At the LDA level, ScAg5As in P4/mmm, #123 shows a mean atomic volume of 18.0 Å^3/atom.

At the PBEsol level, Sr4PdCuZn2 in P-62m, #189 shows a mean atomic volume of 31.8 Å^3/atom.

According to r2SCAN+D3(BJ)-ATM, C18H12IN3O3 in P-1, #2 has a mean atomic volume of 10.6 Å^3/atom.

At the LDA level, MnAl2Ge in Cmcm (spins alternating (100) planes) shows a mean atomic volume of 14.1 Å^3/atom.

At the HSE12s level, BaZnInGa2 in Imm2, #44 shows a mean atomic volume of 24.3 Å^3/atom.

According to r2SCAN+rVV10, ordered TiS1.5Te0.5 in P3m1, #156 has a mean atomic volume of 21.2 Å^3/atom.

At the PBEsol level, CaPdP in Pmc21 shows a mean atomic volume of 19.3 Å^3/atom.

According to PBEsol, FeCo15Ni4 in P4/mmm (at 7.5 GPa) has a mean atomic volume of 10.1 Å^3/atom.